Q: What does HSE06 hybrid DFT give for N on O's site next to Si on Zr's site in monoclinic ZrO2 (space group P21/c) (charge 0, spin 1/2, on the O site with 4 Zr at a mean 2.21 Å, about C1 symmetry, nucleus: Zr with 6 O at 2.00 to 2.27 Å and 1 N at 2.86 Å, 2.86 Å from the atom with the most spin) (remark: this charge is never the stable one; the isotropic part lacks core polarization)?
A: The axial ⁹¹Zr hyperfine coupling b (A∥ = a + 2b) is -1.37 MHz.